tungsten(IV) chloride (C2/m, monoclinic) by r2SCAN+rVV10 -> density 4.71 g cm⁻³, ΔE vs. competing phases -28 meV per atom, atomization energy per atom 3.84 eV per atom [lab value: density 4.624 g/cm³ (298 K), cohesive energy 3.76 eV per atom (heats of formation)]
LaBiMn2O6 (C2) by DFT-r2SCAN -> density 7.59 g cm⁻³, ΔE vs. competing phases 24 meV per atom, atomization energy per atom 5.31 eV per atom, electronic density of states at the Fermi level N(E$_F$) 0.06 per eV per atom
PtSi$_2$O$_6$ (C2/m, monoclinic) by r2SCAN+rVV10 -> density 5.21 g cm⁻³, ΔE vs. competing phases 108 meV per atom, atomization energy per atom 5.80 eV per atom
LiBaBi (P6$_3$/mmc, hexagonal) by DFT-PBE -> density 5.79 g cm⁻³, ΔE vs. competing phases -87 meV per atom, atomization energy per atom 2.87 eV per atom